Computed values

AuSc7Mo12O48 (P1); r²SCAN (remark: the magnetic order is undecided); net moment: 0.0 μB per atom
Ba<sub>3</sub>SrNb<sub>2</sub>O<sub>9</sub> (10-14) surface (P6<sub>3</sub>/m, No. 176); HSE06, as a correction to r²SCAN; electron affinity by HSE06: 1.05 eV; ionisation energy by HSE06 at the most stable face: 6.37 eV
KIn<sub>2</sub>Ga<sub>2</sub> (I4/mmm, No. 139); r²SCAN+rVV10; volume: 25 Å³ per atom
Cs4TlBi3 (Pmm2); r²SCAN; mean surface energy of the equilibrium shape: 0.15 J/m²; share of the equilibrium shape on its main form of face: 50 %; flatness of the equilibrium shape: 2.235; elongation of the equilibrium shape: 1.06; formation energy of a 5 nm particle: -0.388 eV per atom
CaPt3Ge (P4/nmm); r²SCAN; bulk modulus: 145 GPa
PrNi<sub>5</sub>B<sub>2</sub> (Immm, No. 71); r²SCAN (remark: 4f levels left out); calculated band gap: 0.0 eV
full-Heusler Ru<sub>2</sub>VSi; r²SCAN (remark: the magnetic order is undecided); net moment: 0.0 μB per atom
CdAsP (Pna2<sub>1</sub>, No. 33); HSEsol; calculated band gap: 1.8 eV
Gd(CN2)Cl (P21/m); r²SCAN; bulk modulus: 89 GPa
Cu<sub>2</sub>HgGeTe<sub>3</sub>S (021) surface (Cm, No. 8); r²SCAN+rVV10; surface energy: 0.5 J/m²
Sb<sub>8</sub>S<sub>3</sub> (R-3m, No. 166); r²SCAN+rVV10; volume: 28 Å³ per atom
Gd<sub>3</sub>Y<sub>5</sub>O<sub>12</sub> (R-3, No. 148); r²SCAN; energy of formation: -3.8 eV per atom
CsK<sub>2</sub> (Fd-3m, No. 227); r²SCAN+rVV10; energy of formation: 0.0 eV per atom
Ti<sub>3</sub>VC<sub>2</sub> (Imma, No. 74); r²SCAN; volume: 13 Å³ per atom
wakefieldite (YVO<sub>4</sub>), ion: H, by: interstitial, directions: 3; a search for hops corrected in HSE06 (with a learned potential, which alone relaxed some or all structures); migration barrier for interstitial H in all three directions, by HSE06: 0.624 eV
MgMn<sub>2</sub>Mo<sub>3</sub>O<sub>12</sub> (P2/c, No. 13), elements: Mg and Mo; r²SCAN+U; energy of the cheapest swap of Mg and Mo: 3.96 eV
Sr16CrSi7O32 (P1); r²SCAN0 (remark: the magnetic order is undecided); largest atomic moment: 1.49 μB; magnetisation: 0.03 T
Cu<sub>18</sub>Sc<sub>17</sub>TiO<sub>36</sub> (10-10) surface (P-3m1, No. 164); r²SCAN; ionization potential: 3.5 eV
Nb<sub>10</sub>C<sub>7</sub> (C2/m, No. 12); r²SCAN; shear modulus: 137 GPa; Young's modulus: 345 GPa
MgAl<sub>2</sub>O<sub>4</sub> spinel (Fd-3m, No. 227); r²SCAN; hole self-trapping energy: 0.67 eV; depth of the self-trapped hole's level: 2.09 eV
Rh<sub>2</sub>InGa (103) surface (P4/mmm, No. 123); PBEsol; surface energy: 1.5 J/m²
SbO(PO<sub>4</sub>) (C2/c, No. 15); r²SCAN; density: 4.43 g/cm³; energy above competing phases: -104 meV/atom; cohesive energy: 4.78 eV/atom
Ag<sub>16</sub>CdBe<sub>7</sub>Ge<sub>8</sub>S<sub>32</sub> (I-4, No. 82); r²SCANh; density: 4.53 g/cm³; energy above competing phases: 6 meV/atom
Cu<sub>2</sub>ZrSe<sub>3</sub> (C2/m, No. 12); r²SCAN; bulk modulus: 52 GPa